| Crystal | Symmetry | Theory | Result |
|---|---|---|---|
| Ga<sub>4</sub>Ge<sub>2</sub>Yb | I4cm, no. 108 | r²SCAN | states at the Fermi level per eV per atom of its element (Yb 5d) 0.27; states at the Fermi level per eV per atom of its element (Yb 4f) 0.63; states at the Fermi level per eV per atom of its element (Ga 4s) 0.044; states at the Fermi level per eV per atom of its element (Ga 4p) 0.20; states at the Fermi level per eV per atom of its element (Ge 4s) 0.069; states at the Fermi level per eV per atom of its element (Ge 4p) 0.34 |
| InLa<sub>3</sub>Zn<sub>2</sub> | Cmmm, no. 65 | r²SCAN | reflectance (450 nm) 60 %; reflectance (550 nm) 61 %; reflectance (633 nm) 59 %; reflectance (650 nm) 59 % |